First-principles data

SnAu2SbBi2 [Cm, #8] by MACE-MPA-0 (machine-learned potential) -> incompressibility 51 GPa
V2Ru3Ir3 [P-6m2, #187], neutral vanadium on the ruthenium site, 24-atom supercell, elemental reference states by hybrid DFT (HSE06) (remark: doubtful: it includes the strain energy of another functional's geometry) -> ΔEf -1.1 eV
YB [R-3m], neutral Y vacancy, 28-atom cell by hybrid DFT (HSE06) -> density of electronic states g(E) within roughly 0.4 eV on either side of the Fermi level 0.560 states/eV per atom
MgLaPd2Ge2 (10-10) surface [P-3m1, #164], slab thickness = 11.2 Å by DFT (r2SCAN) -> surface energy σ 1.4 J m⁻²
Hf2S3Se [P3m1, #156], arsenic substituting for sulfur (site 1 of 3), substituted fraction x = 1/12 by r2SCAN+D3(BJ) -> lattice parameter a 3.658 angstrom, lattice parameter c 11.75 angstrom, mean distance between the dopant and its 3 nearest neighbours 2.658 angstrom, atomic volume change ΔΩ/Ω0 -0.882 %
ZnO [Pnma], (001) surface, 5.2 Å film by hybrid DFT (HSE06) -> surface energy σ 0.4 J m⁻²
Ni3In [I4/mmm], (100) surface, 5.7 Å film by BEEF-vdW (remark: doubtful: the average over energy may be far from the value at the Fermi level itself, and can even change the other way) -> density of electronic states g(E) within roughly 0.2 eV on either side of the Fermi level 1.499 states/eV per atom
TiNb2Mo6 (010) surface [P-1, #2], slab thickness = 13.3 Å by DFT (r2SCAN) -> electron work function 4.5 eV